Computed values

In2Ga2PAs3 (C2), tellurium dopant on an arsenic site (Te_As) (site 1 of 2), 1/12 substitution | PET-OMat-S+D3(BJ) (machine-learned potential) | substitution energy E_sub 0.15 eV
YTl2BiS4 (P2/m), lead dopant on a bismuth site (Pb_Bi), 1/4 substitution | DFT-PBEsol | substitution energy E_sub 0.45 eV
MgSc3Au2 (Pmc21), Pb substituting for Mg, 1 in 4 | mBEEF (remark: doubtful: it includes the strain energy of another functional's geometry) | substitution energy E_sub 0.08 eV
A15 Cr3Rh (Pm-3n), titanium dopant on a chromium site (Ti_Cr), 1/24 substitution | DFT-PBEsol | substitution energy E_sub -0.76 eV
Hf5IrGa2 (Fmmm), zirconium dopant on a hafnium site (Zr_Hf) (6-fold site), 1/20 substitution | PET-OMat-S (machine-learned potential) | substitution energy E_sub -0.08 eV
AgAl7 (Fm-3m), lithium dopant on a silver site (Li_Ag), 1/4 substitution | DFT-PBEsol | substitution energy E_sub -0.21 eV
Cd3HgSe4 (Pmn21), Ga substituting for Hg, 1 in 4 | DFT-HSE06 (remark: doubtful: it includes the strain energy of another functional's geometry) | substitution energy E_sub 0.19 eV
In3AlN3As (P3m1), sulfur dopant on an arsenic site (S_As), 1/4 substitution | DFT-PBEsol | substitution energy E_sub -1.55 eV